Calculated properties

Sc2GaAl3N6 [P-1] by LAK (remark: doubtful: it includes the strain energy of another functional's geometry) -> energy relative to the C2/m order with 57% unlike pairs -30.74 meV/atom